Calculations on an In atom (bonded to 5 O; 3.55 Å from the defect) at interstitial H (charge -1; as a hydroxyl; nearest metals Zn at 2.3 Å, Ga at 2.3 Å, In at 2.6 Å, Ga at 2.7 Å and Ga at 3.2 Å) in amorphous InGaZnO$_4$ with LAK on r2SCAN geometries (remark: such values missed their lab check, which had only other elements; a learned potential made the glass; it may ionize in a larger cell; metals trap two of the electrons, and in HSE06 such forms are almost never as stable as charge +1; includes a lasting rearrangement of the glass) yield a quadrupole coupling C_Q of ¹¹⁵In of 249 MHz.

With LAK on r2SCAN geometries, we obtain for an In atom (bonded to 6 O; 3.70 Å from the defect) at interstitial H (charge -1; as H on metal; nearest metals In at 1.9 Å, In at 2.1 Å, In at 2.9 Å, In at 3.2 Å and In at 3.7 Å) in a-InGaZnO (In:Ga:Zn = 3:1:1) (remark: such values missed their lab check, which had only other elements; a learned potential made the glass; usually not the lowest form at this charge; includes a lasting rearrangement of the glass; the sign means little, as η is near 1) a quadrupole coupling C_Q of ¹¹⁵In of -134 MHz.

Calculations on an In atom (bonded to 5 O at 2.07 to 2.19 Å) in a-InGaZnO (In:Ga:Zn = 1:1:2) (no defects, quench #3) with r2SCAN meta-GGA (remark: such values missed their lab check, which had only other elements; a learned potential made the glass) yield a quadrupole coupling C_Q of ¹¹⁵In of 267 MHz and a field-gradient asymmetry η of 0.48.

Calculations on an In atom (bonded to 6 O; 2.91 Å from the defect) at interstitial H (charge +1; as a hydroxyl; nearest metals In at 2.7 Å, Ga at 2.9 Å, In at 2.9 Å, Ga at 3.2 Å and Ga at 3.3 Å) in a-InGaZnO (In:Ga:Zn = 1:2:1) with LAK on r2SCAN geometries (remark: such values missed their lab check, which had only other elements; a learned potential made the glass; includes a lasting rearrangement of the glass) yield a quadrupole coupling C_Q of ¹¹⁵In of -151 MHz.

Calculations on an In atom (bonded to 6 O at 2.14 to 2.40 Å) in amorphous In-Ga-O with In:Ga = 3:1 (no defects, quench #4) with LAK on r2SCAN geometries (remark: such values missed their lab check, which had only other elements; a learned potential made the glass) yield a quadrupole coupling C_Q of ¹¹⁵In of 119 MHz.

With r2SCAN with semicore states, we obtain for an In atom (bonded to 5 O at 2.07 to 2.31 Å) in amorphous In-Zn-O with In:Zn = 2:1 (no defects, quench #1) (remark: such values missed their lab check, which had only other elements; a learned potential made the glass) a quadrupole coupling C_Q of ¹¹⁵In of 423 MHz.

Calculations on an In atom (bonded to 5 O and 1 H; to 5 O without the defect; 1.90 Å from the defect) at interstitial H (charge -1; as H on metal; nearest metals Zn at 1.7 Å, In at 1.9 Å, In at 2.9 Å, Zn at 3.1 Å and In at 3.5 Å) in amorphous In-Ga-Zn oxide (In:Ga:Zn = 5:1:3) with LAK on r2SCAN geometries (remark: such values missed their lab check, which had only other elements; a learned potential made the glass; usually not the lowest form at this charge; includes a lasting rearrangement of the glass) yield a quadrupole coupling C_Q of ¹¹⁵In of 210 MHz.

With r2SCAN with semicore states, we obtain for an In atom (bonded to 6 O at 2.08 to 2.60 Å) in a-InGaZnO (In:Ga:Zn = 2:1:1) (no defects, quench #2) (remark: such values missed their lab check, which had only other elements; a learned potential made the glass) a quadrupole coupling C_Q of ¹¹⁵In of 107 MHz.

With r2SCAN with semicore states, we obtain for an In atom (bonded to 5 O at 2.06 to 2.30 Å) in amorphous In-Zn-O with In:Zn = 1:5 (no defects, quench #1) (remark: such values missed their lab check, which had only other elements; a learned potential made the glass) a quadrupole coupling C_Q of ¹¹⁵In of -244 MHz.

With r2SCAN meta-GGA, we obtain for an In atom (bonded to 6 O; 3.83 Å from the defect) at an O vacancy (charge +2; the missing O was bonded to 1 In and 3 Zn; nearest metals Zn at 1.9 Å, In at 2.1 Å, Zn at 2.2 Å, Zn at 3.1 Å and Zn at 3.2 Å) in amorphous In-Zn-O with In:Zn = 1:1 (remark: such values missed their lab check, which had only other elements; a learned potential made the glass) a quadrupole coupling C_Q of ¹¹⁵In of -115 MHz and a field-gradient asymmetry η of 0.86.

With HSE06 on r2SCAN geometries, we obtain for an In atom (bonded to 6 O; 4.00 Å from the defect) at an O vacancy holding one H (charge -1; as H on metal; the missing O was bonded to 2 In and 1 Ga; nearest metals In at 1.8 Å, In at 2.1 Å, Ga at 2.1 Å, In at 3.7 Å and Ga at 3.7 Å) in amorphous In-Ga-O with In:Ga = 1:1 (remark: such values missed their lab check, which had only other elements; a learned potential made the glass; metals trap two of the electrons, and in HSE06 such forms are almost never as stable as charge +1; the sign means little, as η is near 1) a quadrupole coupling C_Q of ¹¹⁵In of -151 MHz.

Calculations on an In atom (bonded to 6 O; 2.52 Å from the defect) at an O vacancy holding two H (charge +2; as one H on metal and a hydroxyl; the missing O was bonded to 3 In and 1 Ga; nearest metals In at 2.1 Å, Ga at 2.1 Å, In at 2.4 Å, In at 2.6 Å and In at 3.3 Å) in amorphous In-Ga-O with In:Ga = 2:1 with r2SCAN meta-GGA (remark: such values missed their lab check, which had only other elements; a learned potential made the glass) yield a quadrupole coupling C_Q of ¹¹⁵In of 109 MHz and a field-gradient asymmetry η of 0.42.

With LAK on r2SCAN geometries, we obtain for an In atom (bonded to 5 O; to 6 O without the defect; 2.48 Å from the defect) at an O vacancy holding two H (charge +2; as one H on metal and a hydroxyl; the missing O was bonded to 2 In and 1 Ga; nearest metals In at 2.1 Å, In at 2.4 Å, Ga at 2.4 Å, Ga at 3.2 Å and Zn at 3.5 Å) in a-InGaZnO (In:Ga:Zn = 3:1:2) (remark: such values missed their lab check, which had only other elements; a learned potential made the glass; the sign means little, as η is near 1) a quadrupole coupling C_Q of ¹¹⁵In of -257 MHz.

With LAK on r2SCAN geometries, we obtain for an In atom (bonded to 6 O; 2.57 Å from the defect) at interstitial H (charge +1; as a hydroxyl; nearest metals In at 2.5 Å, In at 2.6 Å, In at 2.9 Å, In at 3.1 Å and In at 3.3 Å) in amorphous In$_2$O$_3$ (remark: such values missed their lab check, which had only other elements; a learned potential made the glass; the structure isn't a minimum in HSE06) a quadrupole coupling C_Q of ¹¹⁵In of -204 MHz.

With r2SCAN meta-GGA, we obtain for an In atom (bonded to 6 O at 2.09 to 2.40 Å) in a-InGaZnO (In:Ga:Zn = 4:2:3) (no defects, quench #5) (remark: such values missed their lab check, which had only other elements; a learned potential made the glass) a quadrupole coupling C_Q of ¹¹⁵In of 198 MHz and a field-gradient asymmetry η of 0.41.

Calculations on an In atom (bonded to 6 O at 2.13 to 2.24 Å) in a-InGaZnO (In:Ga:Zn = 2:2:1) (no defects, quench #3) with HSE06 on r2SCAN geometries (remark: such values missed their lab check, which had only other elements; a learned potential made the glass; the sign means little, as η is near 1) yield a quadrupole coupling C_Q of ¹¹⁵In of 135 MHz.

Calculations on an In atom (bonded to 5 O at 2.12 to 2.20 Å) in amorphous In-Zn-O with In:Zn = 1:3 (no defects, quench #3) with HSE06 on r2SCAN geometries (remark: such values missed their lab check, which had only other elements; a learned potential made the glass) yield a quadrupole coupling C_Q of ¹¹⁵In of -116 MHz.

With r2SCAN meta-GGA, we obtain for an In atom (bonded to 5 O; 3.38 Å from the defect) at interstitial H (charge +1; as a hydroxyl; nearest metals Zn at 2.4 Å, In at 2.5 Å, Ga at 2.5 Å, Ga at 2.5 Å and Zn at 2.6 Å) in a-InGaZnO (In:Ga:Zn = 2:1:2) (remark: such values missed their lab check, which had only other elements; a learned potential made the glass) a quadrupole coupling C_Q of ¹¹⁵In of -232 MHz and a field-gradient asymmetry η of 0.71.

Calculations on an In atom (bonded to 5 O; 2.91 Å from the defect) at an O vacancy (charge +2; the missing O was bonded to 1 In and 2 Ga; nearest metals Ga at 2.1 Å, Ga at 2.3 Å, Ga at 2.5 Å, In at 2.9 Å and Ga at 2.9 Å) in a-InGaZnO (In:Ga:Zn = 1:4:1) with LAK on r2SCAN geometries (remark: such values missed their lab check, which had only other elements; a learned potential made the glass) yield a quadrupole coupling C_Q of ¹¹⁵In of -152 MHz.